Calculations on ordered Ba0.5Sr0.5ZrO3 (P4/mmm) with DFT-PBE yield a me* of 0.51 m0. With RPBE, we obtain for ordered Mg0.5Cd0.5WO4 (P2) a me* of 2.31 m0. Calculations on trigonal lithium hexafluorozirconate (-1% biaxial strain in the (0001) plane) with SCAN (remark: doubtful) yield a me* of 4.56 m0. Calculations on Ga2N5Sc2Y (Imm2) (-1.6% uniaxial strain along [001]) with DFT (LDA) yield a me* of 0.29 m0. Calculations on MgCdIn4O8 (F-43m) (-1% uniaxial strain along [110]) with DFT-PBEsol yield a me* of 0.20 m0. Calculations on a 2D form of molybdenum ditelluride (-1% biaxial strain in its plane) with MS2 yield a me* of 0.52 m0. With DFT-PBEsol, we obtain for AgF6InK2 (Fm-3m) a me* of 0.47 m0. With DFT-PBEsol, we obtain for Li2GeMoO6 (R-3) (at 2 GPa) (remark: doubtful) a me* of 1.49 m0.